In₃B₂As₄Sb [Cm]; GW (G0W0 from r²SCAN); theoretical direct gap Eg,dir 0.511 eV
Mg3Ni2In2 [R-3m]; PBEsol; wavenumber of the lowest-lying optical phonon at the Brillouin zone centre (negative if imaginary) 77.79 cm-1
TlVF8 [Amm2], +2% uniaxial strain along [001]; HSE06; cell parameter a 7.022 Å; cell length b 6.162 Å; unit-cell edge length c 6.337 Å; crystallographic density Dx 4.934 g/cm3; nearest-neighbor distance averaged over all atoms 1.901 Å; shortest center-to-vertex distance in the V coordination polyhedron 1.702 Å
BAlN₂ [Pca2₁], -1.5% equibiaxial strain in (001); r2SCAN; cell parameter a 4.738 Å; cell length b 5.791 Å; unit-cell edge length c 4.496 Å; crystallographic density Dx 3.543 g/cm3; nearest-neighbor distance averaged over all atoms 1.646 Å; shortest center-to-vertex distance in the B coordination polyhedron 1.575 Å